First-principles data

Compound & Space group & Case & Theory & Mean density of states in a window of roughly ±0.2 eV centred on E$_F$ [states/eV per atom] \\
\hline
Ru2AgCu3 & Amm2 & +3% uniaxial strain along [001], other dimensions held & rMS-RPBEl & 1.143 \\